First-principles data

With DFT-PBEsol, we obtain for diffusion of F along the Σ3 (112) symmetric tilt grain boundary with a [1-10] tilt axis in bcc W (remark: the same calculation in r2SCAN missed its lab check) an E_seg relative to the most stable bulk W site (negative = bound) of -1.01 eV.